compound	symmetry	system	theory	remark	result
alpha-quartz SiO2	P3_221, no. 154	As–Al complex (As(Si)–Al(Si)), charge +1, spin 1/2, about C1 symmetry, nucleus: O with 1 Si at 1.61 Å and 1 Al at 1.70 Å, 2.72 Å from the atom with the most spin	PBEsol on HSE06 geometries	HSE06, which gave the structure, may spread the hole too far	isotropic ¹⁷O hyperfine constant A_iso -8.16 MHz; anisotropic part b of the ¹⁷O hyperfine interaction (A∥ = a_iso + 2b) -21.5 MHz; CQ(¹⁷O) -2.62 MHz; Voronoi atomic spin population ρ 0.140 electrons
monoclinic HfO2	-	Co at the Hf position, charge 0, spin 5/2, about C1 symmetry, nucleus: O with 1 Co at 2.06 Å and 3 Hf at 2.12 to 2.22 Å, 2.06 Å from the atom with the most spin	PBEsol on HSE06 geometries	a lower, rearranged state exists	isotropic ¹⁷O hyperfine constant A_iso -9.94 MHz; anisotropic part b of the ¹⁷O hyperfine interaction (A∥ = a_iso + 2b) -2.94 MHz; CQ(¹⁷O) -1.92 MHz; Voronoi atomic spin population ρ 0.120 electrons
sapphire (Al2O3)	-	Fe interstitial defect, charge +3, spin 1/2, about Ci symmetry, nucleus: O with 1 Fe at 1.88 Å and 4 Al at 1.91 to 2.15 Å, 1.88 Å from the atom with the most spin, mean of 2 alike	hybrid DFT (HSE06)	-	isotropic ¹⁷O hyperfine constant A_iso 0.61 MHz; anisotropic part b of the ¹⁷O hyperfine interaction (A∥ = a_iso + 2b) -3.58 MHz; CQ(¹⁷O) -3.05 MHz; ηQ 0.88; Voronoi atomic spin population ρ 0.001 electrons; integrated p spin density inside the atomic PAW sphere -0.002 electrons